α-PbO2-type TiO2 with 2 Al for Ti and 1 O vacancy in 12 formula units, lowest arrangement found, stress-free; HSE06 on r²SCAN+rVV10 geometries (remark: the same calculation in r2SCAN+rVV10 missed its lab check; these methods wrongly put other TiO2 phases below rutile; the α-PbO2-type cell's phonons weren't tested); total-energy difference (this phase minus rutile) 22.9 meV per formula unit
α-PbO2-type (TiO2)_8 cell with 3 Ti → Hf, one quasi-random realization, no residual stress; r²SCAN+rVV10 (remark: this method missed its lab check; these methods wrongly put other TiO2 phases below rutile; the α-PbO2-type cell's phonons weren't tested); total-energy difference (this phase minus rutile) -37.1 meV per formula unit
indium- and antimony-doped TiO2 anatase (1 In and 1 Sb in place of titanium in 8 formula units), fully optimized lattice, most stable atomic arrangement found; DFT (LDA) (remark: the same calculation in r2SCAN+rVV10 missed its lab check; these methods wrongly put other TiO2 phases below rutile); total-energy difference (this phase minus rutile) 42.1 meV per formula unit
anatase TiO2 with 1 In for Ti and 1 V for Ti in 8 formula units, lowest arrangement found, stress-free; r²SCAN+rVV10 (remark: this method missed its lab check; these methods wrongly put other TiO2 phases below rutile); total-energy difference (this phase minus rutile) 34.7 meV per formula unit
brookite TiO2:Al (2 Al_Ti + 1 V_O per 16 f.u.), fully optimized lattice, most stable atomic arrangement found; r²SCAN+rVV10 (remark: this method missed its lab check; these methods wrongly put other TiO2 phases below rutile; the brookite cell's phonons weren't tested); total-energy difference (this phase minus rutile) 6.5 meV per formula unit
(Mg, F) co-doped anatase TiO2 (1 Mg_Ti + 2 F_O in 8 f.u.), fully optimized lattice, most stable atomic arrangement found; r²SCAN+rVV10 (remark: this method missed its lab check; these methods wrongly put other TiO2 phases below rutile); total-energy difference (this phase minus rutile) 55.8 meV per formula unit
(In, F) co-doped anatase TiO2 (2 In_Ti + 2 F_O in 8 f.u.), fully optimized lattice, most stable atomic arrangement found; DFT (LDA) (remark: the same calculation in r2SCAN+rVV10 missed its lab check; these methods wrongly put other TiO2 phases below rutile); total-energy difference (this phase minus rutile) 23.0 meV per formula unit
anatase TiO2 with 1 Sr for Ti and 1 O vacancy in 16 formula units, lowest arrangement found, stress-free; DFT (LDA) (remark: the same calculation in r2SCAN+rVV10 missed its lab check; the rutile cell is partly reconstructed; the rutile cell can't hold a distortion that may lower it; these methods wrongly put other TiO2 phases below rutile); total-energy difference (this phase minus rutile) -41.7 meV per formula unit
α-PbO2-type (TiO2)_8 cell with Y occupying 2 and Mo occupying 1 of the Ti positions, fully optimized lattice, most stable atomic arrangement found; HSE06 on r²SCAN+rVV10 geometries (remark: the same calculation in r2SCAN+rVV10 missed its lab check; the α-PbO2-type cell is partly reconstructed; these methods wrongly put other TiO2 phases below rutile; the α-PbO2-type cell's phonons weren't tested); total-energy difference (this phase minus rutile) -136.0 meV per formula unit
substitutionally doped TiO2 (α-PbO2 prototype, 8 formula units) with Sr occupying 1 of the Ti sites and F occupying 2 of the O sites, fully optimized lattice, most stable atomic arrangement found; r²SCAN+rVV10 (remark: this method missed its lab check; the α-PbO2-type cell is partly reconstructed; these methods wrongly put other TiO2 phases below rutile; the α-PbO2-type cell's phonons weren't tested); total-energy difference (this phase minus rutile) -30.5 meV per formula unit
anatase-type TiO2 with Zr occupying 1 of the Ti sites in 16 formula units, fully optimized at 0 GPa; r²SCAN+rVV10 (remark: this method missed its lab check; these methods wrongly put other TiO2 phases below rutile); total-energy difference (this phase minus rutile) -3.5 meV per formula unit
Ga-doped anatase TiO2 with 1 Ga on the Ti sublattice and 1 H at interstitial sites per 8 f.u., fully optimized lattice, most stable atomic arrangement found; DFT (LDA) (remark: the same calculation in r2SCAN+rVV10 missed its lab check; these methods wrongly put other TiO2 phases below rutile); total-energy difference (this phase minus rutile) 8.4 meV per formula unit
brookite TiO2 with 1 Al for Ti and 1 Ta for Ti in 16 formula units, lowest arrangement found, stress-free; DFT-PBEsol (remark: the same calculation in r2SCAN+rVV10 missed its lab check; these methods wrongly put other TiO2 phases below rutile; the brookite cell's phonons weren't tested); total-energy difference (this phase minus rutile) -31.4 meV per formula unit
anatase TiO2 with 1 La for Ti and 1 Sb for Ti in 8 formula units, lowest arrangement found, stress-free; DFT-PBEsol (remark: the same calculation in r2SCAN+rVV10 missed its lab check; the rutile cell is partly reconstructed; functionals give different forms of the rutile cell; these methods wrongly put other TiO2 phases below rutile); total-energy difference (this phase minus rutile) -53.9 meV per formula unit
anatase phase of GeO2, fully optimized at 0 GPa; r²SCAN+rVV10 (remark: this method missed its lab check); total-energy difference (this phase minus rutile) 294.3 meV per formula unit
α-PbO2-type TiO2 with 1 Ga for Ti and 1 V for Ti in 8 formula units, lowest arrangement found, stress-free; HSE06 on r²SCAN+rVV10 geometries (remark: the same calculation in r2SCAN+rVV10 missed its lab check; these methods wrongly put other TiO2 phases below rutile; the α-PbO2-type cell's phonons weren't tested); total-energy difference (this phase minus rutile) -9.5 meV per formula unit
α-PbO2-type TiO2 with 1 Pb for Ti and 1 O vacancy in 8 formula units, lowest arrangement found, stress-free; HSE06 on r²SCAN+rVV10 geometries (remark: the same calculation in r2SCAN+rVV10 missed its lab check; the rutile cell is partly reconstructed; the α-PbO2-type cell is partly reconstructed; these methods wrongly put other TiO2 phases below rutile; the α-PbO2-type cell's phonons weren't tested); total-energy difference (this phase minus rutile) -55.0 meV per formula unit
bismuth- and tantalum-doped TiO2 anatase (1 Bi and 1 Ta in place of titanium in 8 formula units), fully optimized lattice, most stable atomic arrangement found; HSE06 on r²SCAN+rVV10 geometries (remark: the same calculation in r2SCAN+rVV10 missed its lab check; these methods wrongly put other TiO2 phases below rutile); total-energy difference (this phase minus rutile) -120.3 meV per formula unit
lanthanum- and tantalum-doped TiO2 anatase (1 La and 1 Ta in place of titanium in 16 formula units), fully optimized lattice, most stable atomic arrangement found; HSE06 on r²SCAN+rVV10 geometries (remark: the same calculation in r2SCAN+rVV10 missed its lab check; the rutile cell is partly reconstructed; the rutile cell can't hold a distortion that may lower it; these methods wrongly put other TiO2 phases below rutile); total-energy difference (this phase minus rutile) -101.2 meV per formula unit
brookite TiO2 with 1 Al for Ti and 1 V for Ti in 16 formula units, fully optimized lattice, most stable atomic arrangement found; DFT-PBEsol (remark: the same calculation in r2SCAN+rVV10 missed its lab check; these methods wrongly put other TiO2 phases below rutile; the brookite cell's phonons weren't tested); total-energy difference (this phase minus rutile) -35.2 meV per formula unit
α-PbO2-type (TiO2)_8 cell with Er occupying 1 and Ta occupying 1 of the Ti positions, fully optimized lattice, most stable atomic arrangement found; DFT-PBEsol (remark: the same calculation in r2SCAN+rVV10 missed its lab check; the α-PbO2-type cell is partly reconstructed; these methods wrongly put other TiO2 phases below rutile; the α-PbO2-type cell's phonons weren't tested); total-energy difference (this phase minus rutile) -73.1 meV per formula unit
scandium- and molybdenum-doped TiO2 anatase (2 Sc and 1 Mo in place of titanium in 8 formula units), fully optimized lattice, most stable atomic arrangement found; DFT-PBEsol (remark: the same calculation in r2SCAN+rVV10 missed its lab check; these methods wrongly put other TiO2 phases below rutile); total-energy difference (this phase minus rutile) -33.5 meV per formula unit
α-PbO2-type (TiO2)_16 cell with Ba occupying 1 and Ta occupying 2 of the Ti positions, fully optimized lattice, most stable atomic arrangement found; r²SCAN+rVV10 (remark: this method missed its lab check; the rutile cell is partly reconstructed; the rutile cell can't hold a distortion that may lower it; the α-PbO2-type cell is partly reconstructed; these methods wrongly put other TiO2 phases below rutile; the α-PbO2-type cell's phonons weren't tested); total-energy difference (this phase minus rutile) -93.6 meV per formula unit
substitutionally doped TiO2 (α-PbO2 prototype, 8 formula units) with Y occupying 1 of the Ti sites and Cl occupying 1 of the O sites, fully optimized lattice, most stable atomic arrangement found; r²SCAN+rVV10 (remark: this method missed its lab check; the α-PbO2-type cell is partly reconstructed; functionals give different forms of the α-PbO2-type cell; these methods wrongly put other TiO2 phases below rutile; the α-PbO2-type cell's phonons weren't tested); total-energy difference (this phase minus rutile) 16.4 meV per formula unit